[r2SCAN] Sc2NiCu (Fm-3m): C11 = 159 GPa, C12 = 80.2 GPa, C44 = 45.7 GPa
[r2SCAN+U] tetragonal MgNiO2 (I4_1/amd, tetragonal): C11 = 356 GPa, C12 = 102 GPa, C13 = 108 GPa, C33 = 352 GPa, C44 = 122 GPa, C66 = 120 GPa
[r2SCAN] orthorhombic IrNbPtRh (Pmmm, orthorhombic): C44 = 186 GPa, C55 = 192 GPa, C66 = 187 GPa
[r2SCAN] monoclinic GeRh4Sn3 (Pm, monoclinic): C46 = -3.9 GPa
[r2SCAN] CaZr4Rh5 (P4/mmm): C11 = 171 GPa, C12 = 106 GPa, C13 = 90.4 GPa, C33 = 181 GPa, C44 = 37.1 GPa, C66 = 46.8 GPa
[r2SCAN] orthorhombic InMg5Sr6 (Cmmm, orthorhombic): C11 = 47.4 GPa, C12 = 1.8 GPa, C13 = 17.7 GPa, C22 = 46.1 GPa, C23 = 18.1 GPa, C33 = 31.0 GPa
[r2SCAN] tetragonal CrPd12Sc3 (P4/mmm, tetragonal): C11 = 200 GPa, C12 = 142 GPa, C13 = 138 GPa, C33 = 205 GPa, C44 = 88.4 GPa, C66 = 90.3 GPa
[r2SCAN] orthorhombic V (Pmma, orthorhombic) (remark: elastically unstable): C44 = 52.9 GPa, C55 = -42.2 GPa, C66 = 46.8 GPa